First-principles data

TcI2Cl2 in Immm | r2SCAN+rVV10 | electron band mass 3.50 m_e